hexagonal BaPd2Ga3 (#191) by DFT (r2SCAN) => G-modulus 31 GPa, tensile modulus 83 GPa
rhombohedral Rb8Ta6O19 (#148) by DFT (r2SCAN) => incompressibility 18 GPa